Computed values

Within HSE06, an Os dopant on a Ga site (Os(Ga)) in InGaZnO4 (#10) (spin-1/2 centre with charge +2 and pseudo-Cs symmetry, Ga/Zn row-ordered structure) is found to have a net spin on all the Ga atoms of 0.00 electrons, a net spin on all the In atoms of 0.01 electrons, a net spin on all the O atoms of 0.31 electrons, a net spin on all the Os atoms of 0.68 electrons and a net spin on all the Zn atoms of 0.01 electrons.

A N monovacancy (V(N)) in wurtzite GaN (q = 0, S = 1/2, approximate Cs symmetry) was studied in r2SCAN on HSE06 geometries, where its net spin on all the Ga atoms equals 0.63 electrons and its net spin on all the N atoms equals 0.37 electrons.